First-principles data

crystal & space group & method & result \\
\hline
MnO(OH) & Pnma & r2SCAN+U & EFG V_zz (Mn) 2.20 ×10²¹ V/m²; quadrupole asymmetry parameter for manganese 0.18; magnitude of the Mn quadrupole coupling constant 17.6 MHz; highest ν_NQR(Mn) 5.24 MHz; EFG V_zz (H) 2.56 ×10²¹ V/m²; quadrupole asymmetry parameter for hydrogen 0.02 \\
Rb2LiTiSb2 & Ibam, orthorhombic & r2SCAN+rVV10 & m_e*[001] 0.49 m_e; electron m* (∥ b) 32 m_e \\